{"compound": "H4ZnO2F2", "space_group": "C2/m", "method": "r2SCAN+rVV10", "atomic volume [Å^3/atom]": 8.0}
{"compound": "CHF3", "space_group": "P6_3, hexagonal", "system": "under 8 GPa pressure", "method": "rVV10", "remark": "doubtful: two programs disagree under rVV10", "conduction-band effective mass [m₀]": 3.12}